Computed values

Pd₃In (Pmma, no. 51); LDA; density 11.86 g/cm³; states at Fermi level 0.41 per eV per atom
SrZrSe₂ (P4/mmm, no. 123); PBEsol; density 5.92 g/cm³; states at Fermi level 0.63 per eV per atom
Sc₂TcRu₃ (P6₃/mmc, no. 194); r2SCAN; density 8.35 g/cm³; cohesive energy 5.92 eV/atom; states at Fermi level 0.987 per eV per atom
Tl₂TeCl₆ (Fm3̄m, no. 225); r2SCAN+rVV10; density 4.97 g/cm³; energy above competing phases -45 meV/atom; cohesive energy 2.71 eV/atom
CaPt₃O₄ (Pm3̄n, no. 223); r2SCAN; density 11.71 g/cm³; energy above competing phases 27 meV/atom; cohesive energy 5.05 eV/atom; states at Fermi level 0.13 per eV per atom
Ca₃Y₅P₄ (P4/mmm, no. 123); r2SCAN; density 3.23 g/cm³; energy above competing phases 59 meV/atom; cohesive energy 4.56 eV/atom; states at Fermi level 0.62 per eV per atom
CaPtBi (Pnma, no. 62); r2SCAN+rVV10; density 10.42 g/cm³; energy above competing phases -33 meV/atom; cohesive energy 4.49 eV/atom; states at Fermi level 0.39 per eV per atom
Mg₂Ru₂Ge (P4/mbm, no. 127); PBEsol; density 6.53 g/cm³; states at Fermi level 0.90 per eV per atom
carbon nitride imide (C₂HN₃); r2SCAN; density 3.22 g/cm³; energy above competing phases 336 meV/atom; cohesive energy 5.07 eV/atom
NaZn₄P₃ (R3̄m, no. 166); rev-vdW-DF2; density 4.22 g/cm³; energy above competing phases -11 meV/atom
CeThSi4 (P6/mmm); PBE; density 6.67 g/cm³; energy above competing phases -1 meV/atom; cohesive energy 5.45 eV/atom; states at Fermi level 0.81 per eV per atom
TiPd₇ (Fm3̄m, no. 225); r2SCAN; density 11.07 g/cm³; energy above competing phases 72 meV/atom; cohesive energy 4.49 eV/atom; states at Fermi level 1.00 per eV per atom